Calculated properties

- ZrSiO4 [F-43m]: PBE (remark: doubtful: it includes the strain energy of another functional's geometry) E_f -3.00 eV/atom; vs experimental value: ZrSiO4 (phase not stated): formation enthalpy -2022.1 kJ/mol (298 K)
- ordered Si0.5Sn0.5 [Imm2]: revPBE E_f 0.17 eV/atom
- Nb3MoRu5Co3 [Pmm2]: MACE-MPA-0 (machine-learned potential) E_f -0.07 eV/atom
- ordered Mg0.75Zn0.25Te [Cmmm]: PET-MAD-S 1.6 (machine-learned potential) E_f -0.79 eV/atom
- AlB2 (aluminum diboride) [P6/mmm]: PBE E_f -0.04 eV/atom; vs experimental value: formation enthalpy -16 kcal/mol (298 K)
- PbZrO3 (lead zirconate) [P4mm]: PBE E_f -2.48 eV/atom
- Na3AsSe3 [R3c]: r2SCAN E_f -0.95 eV/atom
- TiGeC2 [P3m1]: PBE (remark: doubtful: it includes the strain energy of another functional's geometry) E_f 0.17 eV/atom
- B3N2P [P-6m2]: LAK (remark: doubtful: it includes the strain energy of another functional's geometry) E_f -0.14 eV/atom
- Mg2ZnO3 [P-3m1]: RPBE E_f -2.06 eV/atom
- WZrSe4 [P3m1]: vdW-DF-cx (remark: doubtful: it includes the strain energy of another functional's geometry) E_f -0.74 eV/atom
- SrAg4PbO4 [C2]: PBE E_f -0.85 eV/atom
- W6AlSiC4 [P-6m2]: PW91 (remark: doubtful: it includes the strain energy of another functional's geometry) E_f 0.13 eV/atom
- Ba3SiO [Pm-3m]: SevenNet-0 (machine-learned potential) E_f -1.21 eV/atom
- BaSrTi2O6 (BST50) [P4/mmm]: SCAN (remark: doubtful: it includes the strain energy of another functional's geometry) E_f -3.52 eV/atom
- Cs4TiGeCl12 [R-3m]: PBEsol E_f -1.72 eV/atom
- NaLiY2S4 [P-1], P-1 atomic arrangement: PBEsol (remark: doubtful: it relaxed to a cell whose proportions differ from the given one's by over 8%) E_f -1.87 eV/atom
- VTaO4 [P-4m2]: AM05 (remark: doubtful: it includes the strain energy of another functional's geometry) E_f -2.47 eV/atom
- SnSSe [P3m1], P3m1 ordering, 20% unlike pairs: r2SCAN+D3(BJ) (remark: doubtful: it includes the strain energy of another functional's geometry) E_f -0.51 eV/atom
- BaSnTi2O7 [Imma]: LDA E_f -2.87 eV/atom
- Li2BC2 [I4/mmm]: PBE E_f 0.68 eV/atom
- HfSSe [P3m1], P3m1 ordering, 25% unlike pairs: PBE+D3(BJ) E_f -1.51 eV/atom
- In3GaAs2P2 [R3m]: LDA E_f -0.21 eV/atom
- YNi4B [P6/mmm]: optB88-vdW (remark: doubtful: it includes the strain energy of another functional's geometry) E_f -0.50 eV/atom
- ordered CdSe0.2Te0.8 [I-4]: PET-OMat-S+D3(BJ) (machine-learned potential) E_f -0.39 eV/atom
- Fe5Rh4Ni [P4/m]: AM05 (remark: doubtful: it includes the strain energy of another functional's geometry) E_f 0.07 eV/atom
- As2I2F11 [C2]: vdW-DF2 E_f -1.69 eV/atom
- CaTe3 [P4/mmm]: PBE+D3(BJ) E_f -0.78 eV/atom
- MnFe2Ni [C2/m]: PET-OMat-S (machine-learned potential) E_f 0.04 eV/atom
- Co3NiTi4 [Im-3m]: PBE E_f -0.38 eV/atom
- cubic perovskite SnTiO3: PBEsol E_f -2.28 eV/atom
- La2YAlO6 [P3m1]: PBE (remark: doubtful: it includes the strain energy of another functional's geometry) E_f -3.12 eV/atom